Computed values

We ran r2SCAN on the point defect Au(C) in 3C-carborundum (net charge +1 e) (remark: rough, as its electronic state depends on the k-points) and found that its off-center displacement of Au is 0.40 angstrom.